First-principles data

- Bi6Se2S4Te3 (space group Cm, monoclinic): HSE06+D3 excess enthalpy over a mechanical mixture of R3m Bi2Se2Te and R3m Bi2S2Te 3.998 meV atom⁻¹